DFT results

Compound; Symmetry; Theory; Result
RaSrAs6; #8; r²SCAN+rVV10; density of states at the Fermi level with spin-orbit coupling 0.06 per eV per atom
Hf5RhSb2; #140; r²SCAN; density of states at the Fermi level with spin-orbit coupling 1.00 per eV per atom
Ca2Au7In; #115; r²SCAN; density of states at the Fermi level with spin-orbit coupling 0.32 per eV per atom
ordered Hf0.5Zr0.5Ni3; #194; r²SCAN; "density of states at the Fermi level with spin-orbit coupling 0.16 per eV per atom; cohesive energy with SOC 5.34 eV per atom"
PdSn5; #140; r²SCAN; density of states at the Fermi level with spin-orbit coupling 0.47 per eV per atom
Ir2VSi; P4/mmm; r²SCAN; "density of states at the Fermi level with spin-orbit coupling 0.38 per eV per atom; cohesive energy with SOC 6.13 eV per atom"
Sc8PtZn2; #12; r²SCAN; "density of states at the Fermi level with spin-orbit coupling 0.85 per eV per atom; cohesive energy with SOC 4.04 eV per atom"
Cu3SbTe4; #121; r²SCAN+rVV10; density of states at the Fermi level with spin-orbit coupling 0.23 per eV per atom